DFT results

HSE06-D3(BJ) on r²SCAN+rVV10 geometries run on one Xe atom on free-standing monolayer h-BN with a 13-atom hole (the three rings about one B) whose 9 rim atoms each carry one H (remark: r2SCAN+rVV10 missed its lab check on the few such cases measured; partly strain, at r2SCAN+rVV10's lattice constant) finished: permeation barrier from the physisorbed state = 0.10 eV